Crystal, Symmetry, System, Method, Remark, Result
H1 Li1, P63/mmc, -, a symmetry test for piezoelectricity, -, "maximum electromechanical coupling coefficient k_t² 0.0 %; highest longitudinal piezoelectric charge constant 0.0 pC/N; absolute value of the piezoelectric charge constant d33 along the c axis 0.0 pC/N; e33,max 0.00 C/m2; maximum e31,f 0.00 C/m2; piezoelectric voltage coefficient g33 along the direction of its maximum 0.0 mV m/N"
Bi1 Ca7 F16 Li1 S4 Y2, I4mm, -, r²SCAN, -, electronic part of the relative permittivity at the r²SCAN level 4.80
C1 Te1 Zr2, R-3m, -, GGA-PBEsol, -, shear elastic modulus 86 GPa; modulus of elasticity 216 GPa
Bi8 Ni8 O23, Pmc21, temperature: 300, "Boltzmann equation in PET-OMat, on a structure that the potential relaxed and DFT didn't", -, "mean LTC at 300 K (phonon Boltzmann equation, machine-learned force field) 2.28 W/mK; MLIP-BTE lattice thermal conductivity κL in the best-conducting direction at 300 K 2.49 W/mK; lowest directional lattice thermal conductivity at 300 K from the Boltzmann transport equation with a machine-learning interatomic potential 1.99 W/mK; ratio of largest to smallest principal lattice thermal conductivity at 300 K from the phonon Boltzmann equation with a machine-learnt potential 1.25; isotopically pure mean κL at 300 K (MLIP, BTE) 2.28 W/mK; mean relative phonon linewidth at 300 K (BTE, machine-learning potential) 2.13 %"
(311)-oriented spinel ZnGa2O4 surface, -, -, r²SCAN, may be polar, surface energy per unit area 1.56 J m⁻²
delafossite AgAlO2, R-3m, carriers: electrons, "PBEsol, with the gap widened to HSE06's", -, optical dielectric constant ε∞ with the gap opened to match HSE06 5.1; total (electronic + ionic) dielectric constant with the gap shifted to that of HSE06 9.6
O1 Ru1 Y3, Pnma, -, r²SCAN, -, magnetic moment 0.00 μB per atom
(11-20)-oriented Cu1 Ta2 Zn3 surface, P63/mmc, -, r²SCAN, -, WF 4.57 eV